DFT-r2SCAN gives BaSrF2 [R-3m] an interband contribution to ε2 at 3 eV of 2.5 and an interband contribution to ε2 at 5 eV of 1.1.
DFT-r2SCAN predicts that LaCu4Au [F-43m] has an interband contribution to ε2 at 0.5 eV of 129, an interband contribution to ε2 at 0.75 eV of 42, an interband contribution to ε2 at 1 eV of 24, an interband contribution to ε2 at 1.25 eV of 7.9, an interband contribution to ε2 at 1.5 eV of 5.3 and an interband contribution to ε2 at 2 eV of 22.
DFT-r2SCAN predicts that ThRhH6 [R-3m] has an interband contribution to ε2 at 3 eV of 1.6 and an interband contribution to ε2 at 5 eV of 10.
DFT-r2SCAN gives InAu6Zr [C2/m, No. 12] an interband contribution to ε2 at 3 eV of 16 and an interband contribution to ε2 at 5 eV of 7.1.